DFT results

compound, system, functional, remark, result
O vacancy near the HfO2/SiO2/Si0.75Ge0.25(001) interface (Si0.75Ge0.25 strained to Si), "0.3 Å into the Si0.75Ge0.25 from interface 1, the upper (001) face of Si0.75Ge0.25 against SiO2, total charge 0, reaction: among the atoms of Si-Si + HCl, a step that breaks Si-Si and O-H and forms Si-H and Si-H", r²SCAN, one path at one site in one model; not checked against measurements, energy of the initial state with respect to the neutral site plus free HCl -1.04 eV
regular Si-Si bond near the SiO2/strained-Si0.75Ge0.25(001) interface (lattice-matched in plane to Si), "1.6 Å into the Si0.75Ge0.25 from interface 1, total charge 0, reaction: Si-Si + HCl → Si-Cl + H-Si", r2SCAN+rVV10, one path at one site in one model; not checked against measurements, energy of the initial state with respect to the neutral site plus free HCl 0.23 eV; final-state energy relative to the isolated neutral site and gas-phase HCl 0.70 eV
regular silicon-silicon bond near the interface of SiO2 on Si(001), "0.2 Å into the amorphous SiO2 from interface 2, total charge 0, reaction: Si-Si + HCl → Si-Cl + H-Si", r²SCAN, one path at one site in one model; an end point may not be fully relaxed; not checked against measurements, energy of the initial state with respect to the neutral site plus free HCl 0.18 eV
a regular Zn-O bond near the interface of amorphous SiO2 on amorphous InGaZnO4, "0.6 Å into the amorphous SiO2 from interface 1, total charge 0, reaction: Zn-O + HCl → Zn-Cl + H-O", r2SCAN+rVV10, one path at one site in one model; not checked against measurements, energy of the initial state with respect to the neutral site plus free HCl -0.35 eV; energy at the top of the minimum-energy path relative to the unreacted neutral site and isolated HCl 2.16 eV; final-state energy relative to the isolated neutral site and gas-phase HCl 1.78 eV